DFT-r2SCAN predicts that La3ScO6 (space group Ia-3, No. 206) has a magnetization M of 0.0 μ_B/atom.

DFT-HSE06 gives V2Mo2O11 (space group P-1, No. 2) a theoretical E_g (direct) of 2.68 eV.

VASP (PBE-MBD) predicts that the structure with chemical formula CH2BrI has a lattice energy (U) of 46.5 kJ mol⁻¹.

DFT-HSE06 gives Ba3ZnON2 (space group P4/mmm, No. 123) a theoretical VBM–CBM gap of 1.2 eV.